First-principles data

formula  case  theory  remark  O 1s binding energy (referenced to the vacuum level of the adsorbate-free surface, calibrated to one measured line) [eV]  ΔE_B(O 1s) relative to the substrate line [eV]  O 1s final-state shift vs. the substrate line [eV]
α-cristobalite SiO2(101) with 4.9 single silanols per nm²  O atom (in C4FeO4; bonded to C; O-C 1.15 Å; one of 2 alike) of the adsorbed product of the step Fe(CO)5 → Fe(CO)4* + CO, coverage 0.61 per nm²  r2SCAN ΔSCF on r2SCAN+rVV10 geometries  its lab check passed, but had no case like this; the product may have lower forms; less sure, as electrons probably drifted into a level that the hole pulls down  538.56  0.59  -0.46